crystal, symmetry, case, method, result
α-quartz SiO2, No. 154, "V_O–Mg_Si, charge 0, atom: O with 1 Si at 1.55 Å and 1 Mg at 1.82 Å, 1.8 Å from the defect", r²SCAN, ground-state Bader charge of O -1.59 e; change in O Bader charge relative to the perfect crystal 0.03 e
monoclinic HfO2, -, "H_i–C_O, q = -1, 4-fold coordinated O site, host O–Hf bond lengths 2.14–2.25 Å", r²SCAN, q_Bader(O) for one atom 4.7 Å from the defect center -1.30 e
bare alpha-Al2O3 (0001), -, "surface O atom (bonded to 5 Al; 2.2 Å below the adsorbate-free surface's top heavy atom; one of 3 alike) beside intact adsorbed hexafluorobutadiene, adsorption density 0.73 nm⁻²", r²SCAN on r²SCAN+rVV10 geometries, Bader charge on O in the ground state -1.69 e; q_Bader(O) with the core hole (hole charge included) -0.99 e; CLS_max − CLS_min for O 1s over like atoms (initial state) 0.38 eV